hexagonal ScZr₃In₃ (P6₃/m), (0001) surface plane, 9.8 Å film by GGA-PBEsol -> surface energy 1.31 J/m2
hexagonal CaAgBi (P6₃mc), (101̄0) surface plane, 16.7 Å film by PET-OMAD-S (machine-learned potential) -> surface energy 0.84 J/m2
HfTi2C2N (I4mm), (110) surface, 8.8 Å film by SevenNet-l3i5 (machine-learned potential) -> surface energy 1.53 J/m2
monoclinic In₂PSb (C2), (100) surface plane, 4.4 Å film by LDA (remark: doubtful: it includes the strain energy of another functional's geometry) -> surface energy 0.52 J/m2
Nb5Pd4Au (P4/mmm), (110) surface, 7.9 Å film by HISS (remark: doubtful: it includes the strain energy of another functional's geometry) -> surface energy 2.27 J/m2
orthorhombic Hf₃Ti₂C₅ (Immm), (010) surface plane, 9.0 Å film by MACE-MPA-0 (machine-learned potential) -> surface energy 2.02 J/m2
TaNb2Ru5 (Pbam), (100) surface, 5.4 Å film by LDA (remark: doubtful: it includes the strain energy of another functional's geometry) -> surface energy 3.30 J/m2
tetragonal BaPd₂Ag₄ (I4/mmm), (100) surface plane, 3.5 Å film by GGA-PBEsol -> surface energy 1.18 J/m2
hexagonal Mg₂Rh (P6̄2m), (101̄0) surface plane, 6.5 Å film by HSE06 (remark: doubtful: it includes the strain energy of another functional's geometry) -> surface energy 1.30 J/m2
tetragonal Hf₂TiNi (P4/mmm), (110) surface plane, 4.4 Å film by r2SCAN+rVV10 -> surface energy 1.87 J/m2
hexagonal Ti₃Nb₃Ge₂Si (P6̄2m), (101̄0) surface plane, 11.8 Å film by r2SCAN+SOC -> surface energy 2.31 J/m2
rhombohedral CaIrGaAl (R3m), (112̄0) surface plane, 17.1 Å film by vdW-DF-cx (remark: doubtful: it includes the strain energy of another functional's geometry) -> surface energy 1.51 J/m2
tetragonal Ag₃Cu₂ (P4/nmm), (101) surface plane, 11.2 Å film by HSE12 (remark: doubtful: it includes the strain energy of another functional's geometry) -> surface energy 1.04 J/m2
hexagonal HfCuZn (P6̄m2), (112̄0) surface plane, 10.7 Å film by r²SCAN -> surface energy 1.93 J/m2
trigonal Tl₂GeF₆ (thallium hexafluorogermanate) (P3̄m1), (112̄0) surface plane, 5.8 Å film by r²SCAN -> surface energy 0.24 J/m2
monoclinic Fe₃Pt₂Ni (C2/m), (100) surface plane, 12.8 Å film by HSE06 (remark: doubtful: it includes the strain energy of another functional's geometry) -> surface energy 1.42 J/m2